DFT results

monoclinic LiH4PCO3 (P2_1/c, No. 14), +1.2% uniaxial deformation along [010] | rVV10 (remark: doubtful: the cell may not be fully relaxed) | electron band mass: 0.60 m_e
KLi2IrH6 (P-3m1) | DFT-PBEsol | G_Hill: 9.77 GPa | Hill Young's modulus EH: 25.56 GPa | elastic constant C11: 53.40 GPa | elastic constant C12: 10.15 GPa | elastic constant C13: -0.63 GPa
orthorhombic lead magnesium selenide PbMgSe2 (Pmmn, No. 59), under +3% shear between [010] and [100] | DFT-HSE06 | calculated direct band gap: 1.941 eV
rhombohedral intermetallic MgMnRu2 (R-3m, No. 166), biaxially strained by +3% in the (0001) plane | SevenNet-0 (machine-learned potential) | strain energy: 11.79 meV/atom | average of the two in-plane principal stresses (tension taken as positive): 4.881 GPa
trigonal intermetallic Rh2Al3 (P-3m1, No. 164) | HSE12s | average DOS within approximately ±0.2 eV of the Fermi level: 0.472 states/eV per atom
rhombohedral Lu5CuSe6S2 (R3m, No. 160) | PET-MAD-S 1.6 (machine-learned potential) | G_Hill: 16.45 GPa | Hill Young's modulus EH: 45.28 GPa | elastic constant C11: 86.90 GPa | elastic constant C12: 44.55 GPa | elastic constant C13: 45.53 GPa | elastic constant C33: 105.6 GPa
C14H20AgF12N2O2 (P2/c) | SevenNet-l3i5+D3(BJ) (machine-learned potential) (remark: without LO-TO splitting) | ω_max(Γ): 3414 1/cm
tetragonal lead cadmium sulfide Pb6CdS7 (I4/mmm, No. 139), biaxially strained by +1% in the (001) plane | PET-OMAD-S (machine-learned potential) | strain energy: 2.037 meV/atom | average of the two in-plane principal stresses (tension taken as positive): 1.272 GPa
Ti2SnPtS8 (P2/m), +1% biaxial strain in the (001) plane | GFN1-xTB (tight binding) (remark: doubtful: it relaxed to a cell whose proportions differ from the given one's by over 8%) | average DOS within approximately ±0.4 eV of the Fermi level: 0.604 states/eV per atom | strain energy: 1.449 meV/atom | average of the two in-plane principal stresses (tension taken as positive): 1.192 GPa
MoAl2 (P6422) | DFT-r2SCAN | V/N: 15.2 Å³ per atom
orthorhombic CZGSe (Pmn2_1, No. 31), biaxially strained by -1.6% in the (100) plane | DFT-r2SCAN | unit-cell edge length a: 7.957 Å | b: 6.725 Å | c: 6.399 Å | ρ: 5.636 g/cm3 | mean nearest-neighbour distance: 2.382 Å | distance from copper to the closest atom in its first coordination shell: 2.374 Å [observed: unstrained Cu2ZnGeSe4 (tetragonal): density = 5.48 g/cm³]
SrMg3PbN4 (Cm), +3% uniaxial strain along [001], other dimensions held | DFT-r2SCAN | mean nearest-neighbour distance: 2.168 Å | distance from nitrogen to the closest atom in its first coordination shell: 2.055 Å | maximum first-shell bond length around nitrogen: 2.427 Å
monoclinic C8H7PO2 (P2_1, No. 4) | DFT-r2SCAN (remark: doubtful) | hole eff. mass (directional harmonic avg.): 9.214 m_e
monoclinic SbAlCl6 (C2/m, No. 12), biaxially strained by -0.5% in the (010) plane | rev-vdW-DF2 | V/N: 29.1 Å³ per atom
Na2LiBi3ZrS8 (C2/m) | DFT-PBEsol | formation energy per atom: -0.94 eV atom⁻¹
cubic Ba4AsTe3 (Pm-3m, No. 221) | rMS-RPBEl | calculated band-gap energy: 0.00 eV
rhombohedral lanthanum molybdenum oxide La6MoO12 (R-3, No. 148) | PET-OMat-S (machine-learned potential) | elastic constant C44: 52.70 GPa | Hill-averaged Poisson ratio: 0.305 | polycrystalline longitudinal sound velocity: 5.618 km/s | polycrystalline shear wave velocity: 2.974 km/s | θD^el: 391.2 K
YGaO3 (P4mm), on the lattice of BiGaO3 | TASK (remark: doubtful) | hole eff. mass (directional harmonic avg.): 1.017 m_e
triclinic cobalt manganese tantalum oxide CoMn2TaO6 (P1, No. 1) | DFT-PBEsol | G_Hill: 47.54 GPa | Hill Young's modulus EH: 128.6 GPa | highest spin magnetic moment among all atomic sites: 3.748 μ_B | Hill-averaged Poisson ratio: 0.353 | polycrystalline longitudinal sound velocity: 5.464 km/s | polycrystalline shear wave velocity: 2.604 km/s
orthorhombic tin sulfide Sn3S (Pmm2, No. 25) | DFT (LDA) | V/N: 25.7 Å³ per atom
CoPdAu2Sn4 (C2/m), -2.4% biaxial strain in the (100) plane | SevenNet-l3i5 (machine-learned potential) | strain energy: 9.548 meV/atom | average of the two in-plane principal stresses (tension taken as positive): -2.894 GPa
monoclinic intermetallic Ru2CuAl6 (C2/c, No. 15) | DFT-r2SCAN | V/N: 16.4 Å³ per atom
Sc3Au2Zn2Sn2 (Cm) | DFT-r2SCAN | formation energy per atom: -0.63 eV atom⁻¹
tetragonal Al4SnSiS2 (I-4, No. 82) | mBEEF | V/N: 23.1 Å³ per atom